Q: What does r2SCAN meta-GGA give for SnPtS4 in Imma (on the lattice of SnPtSe4)?
A: The calculated minimum direct band gap is 1.482 eV.

Task: estimate the HSE06 hybrid DFT result for Hf2Pt6C in Fm-3m.
Answer: calculated electronic band gap 0.00 eV

Q: What does r2SCAN meta-GGA give for MgHg3Se4 in Pc, monoclinic (uniaxial strain ε = +1% along [001])?
A: The maximum first-shell bond length around mercury is 2.694 Å and the average lateral strain is -0.365 %.

Q: What does r2SCAN+rVV10 give for tritin tetroxide in P2_1/c, monoclinic ((100) biaxial strain, ε = -1.5%)?
A: The unit cell dimension a is 8.198 Å, the unit-cell edge length b is 4.774 Å, the lattice constant c is 5.675 Å, the density is 6.303 g/cm³, the mean nearest-neighbor separation is 2.054 Å and the min. Sn–1NN distance is 2.043 Å.

Task: estimate the DFT (PBEsol) result for Pt3Se4 in C2/m.
Answer: D(E) averaged from about 0.2 eV below to about 0.2 eV above EF 0.420 states/eV per atom, G_Hill 21.83 GPa, isotropic Young's modulus in the Voigt–Reuss–Hill (VRH) scheme 60.83 GPa, polycrystalline Poisson's ratio ν (Hill average) 0.394, longitudinal wave velocity of the polycrystalline aggregate 3.370 km/s and vt (polycrystal) 1.413 km/s

Task: estimate the SevenNet-0 (machine-learned potential) result for Cs5KP2 in P-6m2, hexagonal (remark: without LO-TO splitting).
Answer: maximum zone-center phonon frequency (no LO-TO splitting) 124 1/cm

Task: estimate the HSE06 hybrid DFT result for Ba4Zr4O11 in Amm2, orthorhombic (remark: doubtful).
Answer: average volume per atom 15.5 Å³ per atom

Q: What does DFT (PBEsol) give for Fe4Ni3 in I4/mmm (-3.6% uniaxial strain along [001], other dimensions held) (remark: doubtful: the average over energy may be far from the value at the Fermi level itself, and can even change the other way)?
A: The D(E) averaged from about 0.2 eV below to about 0.2 eV above EF is 0.986 states/eV per atom and the spin polarisation in the vicinity of the Fermi level is 1.62 %.

Q: What does r2SCAN meta-GGA give for NaUO4 in R-3m, rhombohedral ((0001) biaxial strain, ε = +1.2%) (remark: without LO-TO splitting)?
A: The maximum zone-center phonon frequency (no LO-TO splitting) is 765 1/cm.

Task: estimate the r2SCAN meta-GGA result for Ti3Co2Au3 in P-62m, hexagonal (at p = 4 GPa).
Answer: D(E) averaged from about 0.2 eV below to about 0.2 eV above EF 0.684 states/eV per atom

Q: What does DFT (PBEsol) give for Ba2PrRuO6 in P4/mmm, tetragonal (P4/mmm configuration, 67% heteroatomic pairs)?
A: The average volume per atom is 14.5 Å³ per atom.

Q: What does WC give for spinel cadmium aluminate (at p = 4 GPa)?
A: The calculated minimum direct band gap is 2.828 eV.